crystal & theory & result \\
\hline
Tl(10-10) (P6_3/mmc)/Nb5Ge3(101) (I4/mcm) & r2SCAN+rVV10 & work of separation 1.90 J m⁻²; shortest nearest-neighbor distance across the interface 2.93 Å; contact potential difference -0.0806 eV \\
InAsP (P fraction 0.6875)/InAlAs (In fraction 0.5) heterojunction on InP(001) & HSE06 + SOC & conduction band offset Ec(second layer) − Ec(first layer) 0.377 eV; valence band offset Ev(first layer) − Ev(second layer) 0.0317 eV; calculated band gap Eg of the first layer 1.02 eV; calculated band gap Eg of the second layer 1.43 eV \\